First-principles data

We ran r²SCAN on BaMg2F6(201) in P4/mmm and found that its surface energy per unit area is 0.7 J m-2.

When pyrochlore Pr2Zr2O7(211) is calculated with r²SCAN, the surface energy per unit area is 1.8 J m-2.

When MgSn2O5(100) in Cmcm is calculated with r²SCAN, the surface energy per unit area is 1.0 J m-2.

We ran r²SCAN+rVV10 on BaLaCuTe3(001) in Cmcm (remark: perhaps lowered by a distortion) and found that its surface energy per unit area is 0.6 J m-2.